{"formula": "atomic oxygen on cubic fluorite PtAl2(110) at a coverage of one adatom per cell", "case": "simulation cell covering 148 Å² of surface", "xc": "r2SCAN meta-GGA", "remark": "not checked against measurements", "k∥-conserving fraction of electron reflection": 0.78, "interband reflection probability of electrons": 0.28}
{"formula": "wurtzite beryllium monoxide", "sg": "#186", "case": "In substituting for Be, direction-averaged, q = -1, n_def = 1e20 cm⁻³, carrier-phonon scattering not included", "xc": "HSE06 (partly with r²SCAN force constants) + T-matrix and Boltzmann transport", "remark": "the same calculation in r2SCAN missed its lab check on dopants that give free carriers; the defect's scattering is probably a little low; from a small supercell, whose images affect the defect strongly", "lattice contribution to thermal conductivity at room temperature including boundary scattering with Lb = 20 nm [W m⁻¹ K⁻¹]": 36.9, "lattice contribution to thermal conductivity at room temperature including boundary scattering with Lb = 100 nm [W m⁻¹ K⁻¹]": 66.2, "lattice contribution to thermal conductivity at room temperature including boundary scattering with Lb = 1000 nm [W m⁻¹ K⁻¹]": 89.1}
{"formula": "Si28B24N54C8H10 model of amorphous SiBCN with 8 at.% hydrogen", "case": "reaction B-N + H2O → B-OH + H-N of one molecule with one B-N bond, at one 1.49 Å bond picked as typical, with the attacked B bonded to 2 N and 1 C, and the leaving N to 1 B and 2 Si at angles of 104° and 129° to the bond, at the transition state", "xc": "r²SCAN+rVV10", "remark": "the glass is a bond-switching model", "ν_imag (rest of the glass frozen) [cm^-1]": 1405, "leaving-group distance d(B–N_lg) at the attacked B [Å]": 1.70, "separation between the B under attack and the incoming molecule's O [Å]": 1.57, "distance between the attacking molecule's oxygen and the transferring hydrogen [Å]": 1.27, "d(N_leaving–H_transferred) [Å]": 1.31}
{"formula": "a 4-layer stack of InSe in AbbA BccB CbbC BccB stacking", "case": "sites lettered from the bottom, anions in capitals", "xc": "rev-vdW-DF2", "remark": "not checked against measurements", "valence band maximum with respect to the top-surface vacuum level [eV]": -5.656, "E_CBM − E_vac (top side) [eV]": -5.036}
{"formula": "beta-Ga2O3", "sg": "C2/m", "case": "interstitial N, charge +1, spin 1, about Cs symmetry, nucleus: O with 1 N at 1.22 Å and 1 Ga at 2.01 Å, 1.22 Å from the atom with the most spin", "xc": "HSE06 hybrid DFT", "principal component of A(¹⁷O) with the smallest absolute value [MHz]": 28.1, "¹⁷O principal hyperfine coupling constant (middle by magnitude) [MHz]": -45.3, "oxygen-17 hyperfine interaction tensor eigenvalue farthest from zero [MHz]": -78.2, "core-polarization contribution to the ¹⁷O isotropic hyperfine coupling constant [MHz]": 48.3}
{"formula": "asymmetric 46.4° grain boundary (12 -11 5)/(16 -3 -5) (Σ29) in L12 Al3Sc", "xc": "DFT (PBEsol)", "remark": "not checked against measurements", "grain boundary energy (γgb) [J m⁻²]": 1.09}
{"formula": "single gas-phase pair of neutral S and Cr atoms", "case": "unrestricted formalism, lowest electronic state obtained", "xc": "scalar-relativistic r²SCAN", "⟨S²⟩(R = 0.5 Å)": 2.01, "⟨S²⟩(R = 0.6 Å)": 2.01, "⟨S²⟩(R = 0.7 Å)": 2.01, "⟨S²⟩(R = 0.8 Å)": 6.00, "⟨S²⟩(R = 0.9 Å)": 6.00, "⟨S²⟩(R = 1 Å)": 2.01}
{"formula": "titanium(III) nitride", "sg": "#225", "case": "randomly distributed substitutional Cl on N sites, defect-to-lattice-site ratio 2.9:100, corresponding to 6% of the nitrogen positions", "xc": "r²SCAN on PBEsol geometries", "electronic density of states at the Fermi energy, N(EF) [states/(eV atom)]": 0.42}
{"formula": "a-InGaZnO4", "case": "O atom (bonded to 1 In, 2 Ga and 1 Zn; 3.86 Å from the defect) at an O vacancy (charge +2; the missing O was bonded to 1 In, 1 Ga and 1 Zn; nearest metals Ga at 2.1 Å, Zn at 2.1 Å, In at 2.5 Å, Ga at 3.0 Å and Zn at 3.4 Å)", "xc": "r2SCAN meta-GGA", "remark": "such values missed their lab check; a learned potential made the glass; the sign means little, as η is near 1", "nuclear quadrupole coupling constant C_Q of ¹⁷O [MHz]": -2.58, "EFG asymmetry parameter η": 0.92}
{"formula": "the gas-phase dissociative ionization e⁻ + CuI → Cu + I⁺ + 2 e⁻", "xc": "B2GP-PLYP-D3(BJ)//ωB97X-D3(BJ)", "remark": "not checked against measurements; includes a large, rough spin-orbit shift", "thermochemical threshold at 0 K [eV]": 13.03}
{"formula": "a-HfF4", "case": "reaction Hf(C2H5)2* + 2 F* → Hf vacancy + HfF2(C2H5)2(g) at a top Hf atom (originally bonded to 6 F), 1.39 nm^2 surface supercell", "xc": "rev-vdW-DF2//r²SCAN+rVV10", "remark": "not checked against measurements; one site of one small amorphous model", "desorption energy of the etching product [eV]": 2.33}
{"formula": "the reactant complex of the gas-phase reaction HfI4 + cyclo[OSiH2OSiH2OSiH2] → Hf(OSiH2OSiH2OSiH2I)I3", "case": "singlet; second reactant: a molecular model of a siloxane ring of three Si; surface modeled: silica", "xc": "ωB97M-V//ωB97X-D3(BJ)", "remark": "not checked against measurements", "298 K enthalpy referenced to the isolated reactants [kJ mol⁻¹]": -35.9}